M08-SO gives orthorhombic In5GaAs3Sb3 in Pmm2 (ε_biax = -0.75% in the (100) plane) a calculated smallest direct gap of 0.818 eV.

GGA-PBEsol predicts that PbZrO3 in Amm2 (+0.75% uniaxial strain along [001]) has a calculated smallest direct gap of 2.854 eV.

PBE0-1/3 gives monoclinic Cd6S2Se3Te in Cm a calculated smallest direct gap of 2.451 eV.

evGW0@PBEsol predicts that orthorhombic potassium sodium lithium antimonide K8NaLi3Sb4 in Imm2 has a calculated smallest direct gap of 1.206 eV.

DFT-LDA predicts that monoclinic Cd4Se3Te in Cm (remark: doubtful: the gap is so narrow that the bands may be crossed or inverted) has a calculated smallest direct gap of 0.091 eV.

DD-RSH-CAM predicts that monoclinic C8H2I4O4 in C2/m (at 4.5 GPa) has a calculated smallest direct gap of 3.394 eV.

GLLB-SC gives inverse spinel magnesium orthotitanate in Imma (ε_biax = +1.5% in the (001) plane) a calculated smallest direct gap of 5.045 eV.

rMS-RPBEl predicts that rhombohedral silver gallium sulfide in R-3m (remark: doubtful: the gap is so narrow that the bands may be crossed or inverted) has a calculated smallest direct gap of 0.459 eV. Measurements on AgGaS2 (chalcopyrite, I-42d) find a band gap of 2.73 eV (300 K).